First-principles data

the (100) BiCoLa$_{3}$ surface (No. 140) (14.9 Å film) was studied in r2SCAN, where its specific surface energy equals 0.79 J/m^2.
the (010) BiISe surface (No. 62) (8.5 Å film) was studied in r2SCAN, where its average nearest-neighbor distance equals 2.773 Å, its z$_{max}$ − z$_{min}$ of the slab's atomic positions equals 7.137 Å and its min. internuclear distance equals 2.656 Å.